HSEsol gives Mg3Cd4Zn8SnSe16 (Pm) a cell volume per atom of 24.9 A^3/atom. r2SCAN gives a ZrWSi(112) slab (Pnma) a surface formation energy of 2.50 J m⁻². r2SCAN gives a neutral vacant Pb site (VPb) in La4NiAu3Pb4 (P-43m) a total magnetic moment difference (cell with one vacancy minus perfect cell) of 0.00 Bohr magnetons. r2SCAN+rVV10 gives Li3RuIr6 (P-6m2) a cell volume per atom of 13.7 A^3/atom. r2SCAN gives PtCuBe2 (P2_1) a density of 10.53 g cm⁻³, a ΔE vs. competing phases of 86 meV/atom, an E_coh of 4.69 eV/atom and a density of states at the Fermi energy of 0.32 per eV per atom. r2SCAN gives Cu4HfW3O16 (P1) (remark: the magnetic order is undecided) a maximum local magnetic moment of 0.96 Bohr magnetons, a volume magnetization μ0M of 0.00 T and an energy change from FM to the most stable non-FM ordering of -5.1 meV per magnetic atom. r2SCAN predicts that BiGaO3 (R3c) has a modulus of rigidity of 39 GPa and a Young's modulus (Y) of 106 GPa. r2SCAN predicts that YbIrGa (Pnma) has a modulus of rigidity of 34 GPa and a Young's modulus (Y) of 93 GPa.